First-principles data

1. rhombohedral In3MgCa3Sr (R-3m), R-3m ordered phase, 50% dissimilar pairs: HSE06 (remark: doubtful: it includes the strain energy of another functional's geometry) relative energy taking the R3m atomic ordering with 50% unlike-species pairs as zero 5.117 meV atom⁻¹